* amorphous Ga-Zn-O with Ga:Zn = 5:1, O atom (bonded to 3 Ga and 1 Zn; to 2 Ga and 1 Zn without the defect; 3.58 Å from the defect) at interstitial H (charge -1; as a hydroxyl; nearest metals Ga at 2.5 Å, Zn at 2.5 Å, Ga at 2.6 Å, Ga at 2.7 Å and Ga at 2.9 Å): HSE06 on r²SCAN geometries (remark: such values missed their lab check; a learned potential made the glass; metals trap two of the electrons) ¹⁷O quadrupolar coupling constant C_Q 2.81 MHz
* h-BN (space group P63/mmc), Al on B's site next to Si on B's site, at the measured lattice, charge +1: DFT (r2SCAN) (remark: such values missed their lab check, which had only other elements) initial-state ΔBE(B 1s) vs. defect-free crystal (single atom at r = 2.3 Å from defect center) 0.54 eV, boron 1s initial-state core-level shift (CLS) in binding energy with respect to the pristine crystal, for the one atom with the lower value among 2 inequivalent types 3.2 Å from the center of the defect 1.38 eV, initial-state B 1s core-level binding energy shift relative to the pristine crystal for an atom 3.2 Å from the defect center (higher value of 2 inequivalent site types at that distance) 1.59 eV, B 1s BE shift vs. the defect-free crystal in the initial-state approximation (single atom 3.4 Å from the defect centre, 3rd highest in value of 3 environments at this distance) 0.26 eV, B 1s BE shift vs. defect-free bulk in the initial-state approximation (single atom 3.4 Å from the defect centre, 2nd highest in value of 3 environments at this distance) 0.36 eV, average B 1s BE shift vs. the defect-free crystal in the initial-state approximation (2 atoms 3.4 Å from the defect centre, highest-valued of 3 groups at this distance) 0.84 eV
* bare hexagonal La2O3(0001), ordered monolayer of the alcohol C10H5F17O (R-OH → RO* + H*, R = 1H,1H,2H,2H-perfluorodecyl, H* on a surface anion), molecules packed at 3.74 per nm², 2 to a cell: optB88-vdW on rev-vdW-DF2 geometries (remark: not checked against measurements; includes a rearrangement of the surface) average reaction energy per adsorbate (uncoated surface and gas as reference, negative = favourable) -2.43 eV
* the reaction HI* → H* + I* on Ni/Si-terminated NiSi(111) precovered with 6.0 I per nm², 1.16 nm² cell: RPBE//rev-vdW-DF2 (remark: an adsorbed state may be short-lived) transition-state energy relative to the adsorbed reactant 1.23 eV
* F_O in amorphous In-Ga-Zn-O (In:Ga:Zn = 10:1:1), oxygen position formerly bound to one gallium (1.87 Å) and two indium atoms (2.19, 2.31 Å): HSE06 (relaxed in HSE06) (remark: a learned potential made the glass; not checked against measurements; one site in one model) Fermi level, counted upwards from the conduction band minimum, at which the ion takes two electrons and parts into a neutral O vacancy and a distant ion (charge +1) 1.16 eV
* amorphous Ta2O5 with 4.7 OH groups/nm², surface O atom (bonded to H and Ta, and to Al of the adsorbate; 0.8 Å below the adsorbate-free surface's top heavy atom; one of 2 alike) beside the adsorbed product of the step O-H* + AlCl3 → O-AlCl2* + HCl, at a coverage of 0.79/nm²: HSE06 ΔSCF on r²SCAN+rVV10 geometries (remark: its lab check passed, but had no case like this; one small patch, and a learned potential made the glass; the surface is metastable, as it has a lower form; the product may have lower forms) BE(O 1s) relative to E_vac of the surface prior to adsorption (single-line experimental calibration) 536.93 eV, O 1s binding energy shift relative to the substrate peak 1.61 eV
* interstitially incorporated Bi in amorphous W50Si20N30, atom relaxed after insertion at the largest voids, unweighted mean over sites: DFT (r2SCAN) (remark: a learned potential made the glass) Bader charge of Bi at rest 0.10 e, volume assigned to bismuth at rest by Bader partitioning of the charge density 21.9 Å³, atomic magnetic moment of Bi at a local energy minimum 0 μB, nearest-neighbor distance of Bi in the relaxed structure 2.70 angstrom
* Ir_3/CH3–Si(111) (one CH3 on each top-layer Si atom), most stable cluster geometry obtained, surface reaction not included: DFT (PBEsol) (remark: the same calculation in r2SCAN+rVV10 missed its lab check; may include a change of the surface itself; an atom lies within the surface; includes the cost of raising sunken adatoms to the surface; rests on an intact structure that is metastable against reacting with the surface) energy released per atom when isolated adatoms aggregate into the cluster (positive if exothermic) -2.88 eV
* scandium-doped HfO2, antipolar orthorhombic phase (Pbca), 6.25% of cation sites doped, 1.56% of oxygen sites vacant as compensation, coherent with the (111) plane of the polar phase at -1% biaxial strain, in its own most stable orientation, one SQS supercell (Hf30Sc2O63): r²SCAN+rVV10 (remark: not checked against measurements) minimum pseudocubic lattice parameter 4.983 angstrom, pseudocubic lattice parameter bpc, with apc ≤ bpc ≤ cpc 5.039 angstrom, longest cell edge in the pseudocubic setting 5.205 angstrom
* ordered GeSe0.75S0.25 (space group P-1), Ru_Ge, ordered alloy, Wyckoff position 2i with 1 S and 2 Se neighbors at an average distance of 2.53 Å: G₀W₀@r²SCAN + r²SCAN+rVV10 relaxation energies (remark: less sure for a partly filled d or f shell; a charge may not be stable; not converged with the cell's size; not checked against measurements) (0/−) level relative to the valence band maximum 1.15 eV, (−/2−) level relative to the valence band maximum 1.26 eV
* clean TiN(100) surface, Cl atom (bonded to Al, and to Ti of the surface; one of 2 alike) of intact adsorbed AlMeCl2, at a coverage of 0.86/nm²: r²SCAN on r²SCAN+rVV10 geometries ground-state QTAIM charge of Cl -0.81 e, final-state Bader charge of Cl, including the core-hole charge -0.09 e, adsorbate Bader electron gain in the core-hole state (overstates charge transfer) 0.32
* ligand-dissociation step Al(acac)(CH3)* → Al(acac)* + CH3* over Pt(111), acac: acetylacetonate: optB88-vdW//rev-vdW-DF2 (remark: this method puts whole depositions too far uphill) ΔEr (each adsorbed species calculated separately) -0.34 eV
* amorphous Nb2O5, reaction Nb-O + HF → Nb-F + H-O of one molecule with one Nb-O bond, at one 1.9 Å bond picked as typical, with the attacked Nb bonded to 6 O, and the leaving O to 3 Nb at angles of 106° and 131° to the bond: r²SCAN on r²SCAN+rVV10 geometries (remark: barely checked against measurements; a learned potential made the glass; probably about 0.2 eV too low, to judge by coupled cluster on molecules; the search is unsure in glasses with a metal; the attacked bond doesn't fully break) E(TS) − E(free molecule) − E(empty glass) 0.31 eV
* BH3 adsorbed on Ir(111) precovered with 21.3 B per nm², 1.03 nm² cell: r²SCAN+rVV10//rev-vdW-DF2 (remark: the same calculation in rev-vdW-DF2 missed its lab check on clean surfaces; the surface itself rearranges; the layer rearranges into a higher form than its reference, and a lower one may exist; the search may have missed a lower arrangement of the layer) shift in adsorption energy vs. the clean surface (positive if weaker) 0.66 eV
* ordered Ga0.75Al0.25P (space group P-43m), Ce_Ga, ordered alloy, at the chemical-potential limit that minimizes the defect formation energy, μ_Ce = -3.47 eV and μ_Ga = -0.95 eV referenced to the elements: r²SCAN with HSE06 band edges (remark: the defect may not keep this charge in a larger cell; not checked against measurements) energy of formation for net charge +2 with the electron chemical potential at the VBM 3.19 eV, energy of formation for net charge -2 with the electron chemical potential at the VBM 8.55 eV
* SrO-terminated (001) face of tetragonal SrTiO3, bare to begin with, after each of 7.4 O per nm² is replaced by 2 Cl, surface area of 1.21 nm² per cell: r²SCAN+rVV10 (remark: a rebuilt layer, which a real surface needn't reach) mean Bader charge (added Cl bonded to 3 Sr and 1 Ti, with at least one of those over 0.6 Å above it) -0.77 e, mean Cl-Ti bond length (added Cl bonded to 3 Sr and 1 Ti, with at least one of those over 0.6 Å above it) 2.541 Å, mean Cl-Sr bond length (added Cl bonded to 3 Sr and 1 Ti, with at least one of those over 0.6 Å above it) 3.028 Å
* 4-atom Mn cluster on α-SiO2(101) (cristobalite) with a surface F density of 4.9 nm⁻², most stable cluster geometry obtained, surface reaction not included: DFT (PBEsol) (remark: the same calculation in r2SCAN+rVV10 missed its lab check; rests on an intact structure that is metastable against reacting with the surface; the flat form isn't level) energy released per atom when isolated adatoms aggregate into the cluster (positive if exothermic) 1.44 eV, ΔE for detaching one adatom to infinite separation on the surface 1.87 eV, energy released per atom on forming the adsorbed cluster from free gas-phase atoms (positive if exothermic) 1.49 eV, splitting energy into 2-atom + 2-atom adsorbed clusters 2.31 eV
* otherwise adsorbate-free InP(110) surface, reaction AsHC(CH3)3* → AsH* + H* + CH2C(CH3)2(g) (β-hydride elimination; the group's β H atom goes to a surface P atom that is bonded to its site) at two bonded surface atoms (In-AsHC(CH3)3 and P-H), A = 1.47 nm² per surface cell: RPBE//r²SCAN+rVV10 (remark: not checked against measurements) reaction energy with products at infinite separation 1.32 eV, reaction energy with products still adsorbed 1.53 eV, energy of desorption of the gaseous product -0.22 eV
* aqueous H2PO4⁻ cleavage of the Si-O bond of Si(OH)2-O in a Si(OH)2O(SiH2O)3 ring cluster for SiO2, 3 extra explicit H2O, [etchant] = 1 M, associative pathway: ωB97M-V/C-PCM//B3LYP-D4 (remark: this method missed its lab check; in ωB97M-V/SMD it lies below a neighboring minimum, so is no barrier from that side) Gibbs energy ΔG of the Si–O bond-breaking transition state TS3 at 25 °C referenced to infinitely separated reactants 61.9 kJ mol⁻¹
* monoclinic HfO2 (space group P21/c), La on Hf's site next to interstitial Cu, net spin 1 μB at charge +1 and 0 μB at charge 0: hybrid DFT (HSE06) (remark: one vibration describes it poorly; such barriers missed their lab check, and real ones can be far lower) Eb,n (classical, CC diagram, q = +1 before capture) 1.27 eV, Marcus electron-capture barrier, q = +1 0.32 eV
* the aqueous cleavage of the B-O bond of BF2-OSi(OH)3 (a cluster model of borosilicate glass) by OH⁻ with N(CH3)4⁺, 3 further explicit waters, etchant at 1 mol/L, its parts already together, associative path: ωB97M-V/C-PCM//B3LYP-D4 (remark: this method missed its lab check; the change with temperature is unreliable) log10 of the pseudo-first-order Eyring rate constant per bond in s⁻¹ at 80 °C and 1 mol/L preassociated etchant -5.7
* WOCl4·CH3C(O)OH reactant complex preceding gas-phase protolysis to WO(CH3C(O)O)Cl3 + HCl, calculated as a singlet: ωB97X-D3(BJ) W–Cl distance (bond broken in the reaction) 2.37 angstrom, Mayer bond order of the W–Cl bond broken in the reaction 0.88, H–O distance (bond broken in the reaction) 0.99 angstrom, Mayer bond order of the H–O bond broken in the reaction 0.89, tungsten–oxygen distance for the bond that the reaction forms 2.31 angstrom, MBO of the W–O bond that forms in the reaction 0.29
* ZrC (space group Fm-3m), in shear on (001) along [110], other stresses relaxed: RPBE (remark: the same calculation in r2SCAN missed its lab check) ideal shear strength (first maximum of the true stress) 25.9 GPa
* fivefold-coordinated site on the α-AlF3 (01-12) surface, ligand transfer F* + HBr → Br* + HF, which hands Br to a top Al atom (originally bonded to 5 F), surface area of 1.92 nm² per cell: RPBE//r²SCAN+rVV10 (remark: not checked against measurements; the ligand ends on another atom) ΔE_reaction, most strongly bound state found to noninteracting products 0.93 eV